DFT (r2SCAN) gives CrAl6 (space group Cmcm) a heat of formation of -0.04 eV/atom. DFT-PBEsol gives C3OS4Sc8 (space group R-3m) an elastic shear modulus of 98 GPa and a modulus of elasticity of 237 GPa.